Task: estimate the r²SCAN+rVV10 result for AlN(112̄0) with a Mg(0001) overlayer.
Answer: interface distance d_int 1.97 Å

Task: estimate the r²SCAN+rVV10 result for AlGaN₂(010) [wurtzite (10-10)] with a Sc₂C(011̄1) overlayer (remark: this method failed a lab check: work of separation).
Answer: work of separation 2.44 J m⁻²

Task: estimate the r²SCAN+rVV10 with HSE06 band edges result for YB₂(112̄0) deposited on La₂Si₂O₇(011) (remark: this method failed a lab check: a barrier's change between two metals on one substrate).
Answer: Schottky barrier to the conduction band 2.98 eV and Schottky barrier to the valence band 3.97 eV

Task: estimate the r²SCAN result for an a-SiO₂/largely crystalline HfO₂ stack with a dipole layer of TmO_x, 3.6×10¹⁴ cations cm⁻² (remark: a learned potential made the glass; this method failed its lab check).
Answer: ΔVT -0.012 V, extra thickness 1.276 Å and energy per cation with respect to the bulk crystalline oxide 0.211 eV

Q: What does r²SCAN give for Al in place of Si at the interface of C54-TiSi2(311) on Si(111) (1.3×10¹⁴ per cm²) (remark: the contact is strongly strained; an idealized interface; this method failed its lab check)?
A: The relative substitution energy, Si site, C54-TiSi₂ bulk, vs. main interface site is 0.53 eV.

Task: estimate the r²SCAN result for S in hcp Co at 700 K.
Answer: grain boundary segregation free energy -0.162 eV, segregation energy at the most favorable site -0.606 eV and change in crystal volume due to one solute atom 2.096 Å^3

Q: What does r²SCAN+rVV10 give for Ca₄P₂O(001) with a La₁₀Si₈O₃(101̄0) overlayer?
A: The shortest nearest-neighbour distance across the interface is 2.88 Å and the interfacial dipole shift is 0.61 eV.

Q: What does r²SCAN with HSE06 band edges give for a ZrNi₂Si₂/AlGaN₂(0001̄) Schottky contact (remark: this method failed its lab check)?
A: The Schottky barrier to the conduction band is 0.94 eV and the Schottky barrier to the valence band is 3.24 eV.

Task: estimate the r²SCAN+rVV10 result for an AgGaTe₂(110)/CdZnTe₂(112) [zincblende (110)] junction, fit 2 (remark: not checked against measurements).
Answer: barrier height for holes going from the film to the substrate 0.24 eV and barrier height for electrons going from the substrate to the film -0.27 eV

Task: estimate the r²SCAN+rVV10 result for YF₃(001) with a NiAl(110) overlayer.
Answer: interface distance d_int 1.97 Å

Task: estimate the r²SCAN+rVV10 result for P-3m1 SnS2(0001) on R-3m BaTiF6(11-20).
Answer: work of separation 0.19 J m⁻², shortest nearest-neighbour distance across the interface 2.91 Å and interfacial dipole shift -0.08 eV

Q: What does r²SCAN give for TiSi(101)/Si(001) interface with Zr substituted for Ti (1.69×10¹⁴ cm⁻²) (remark: an idealized interface; this method failed its lab check)?
A: The n-type SBH is 0.43 eV and the barrier height for hole injection from the contact is 0.35 eV.

Q: What does HSE06 + spin-orbit coupling give for the Si–SiGe (Ge content 34.375%) heterointerface, pseudomorphic on Si(001)?
A: The barrier height for electrons going from the first layer to the second layer is 0.112 eV, the barrier height for holes going from the first layer to the second layer is -0.359 eV, the calculated band gap of the first layer is 1.123 eV and the calculated band gap of the second layer is 0.875 eV.

Task: estimate the r²SCAN with hybrid band edges result for Ga₂Sn₂O₇/4H-SiC (remark: a learned potential made the glass; this method failed a lab check: barrier for electrons).
Answer: barrier height for electrons going from the semiconductor to the insulator -1.853 eV

Task: estimate the HSE06 + spin-orbit coupling result for the InP–In₀.₄₃₇₅Al₀.₅Ga₀.₀₆₂₅As heterointerface, pseudomorphic on InP(001).
Answer: barrier height for electrons going from the first layer to the second layer 0.217 eV, barrier height for holes going from the first layer to the second layer -0.206 eV, calculated band gap of the first layer 1.384 eV and calculated band gap of the second layer 1.396 eV

Q: What does r²SCAN+rVV10 give for UO₂F₂(0001) with an YI₃(0001) overlayer?
A: The work of separation is 0.18 J m⁻², the shortest nearest-neighbour distance across the interface is 3.61 Å and the interfacial dipole shift is -0.13 eV.